First-principles data

In-substituted wurtzite AlN (33.3% cation-site substitution) ((0001) thin film under +2% biaxial strain, one quasirandom Al₃₂In₁₆N₄₈ supercell) was studied in PBEsol (remark: the same calculation in r2SCAN+rVV10 missed its lab check), where its square of the thickness-mode electromechanical coupling factor k_t equals 9.0 %.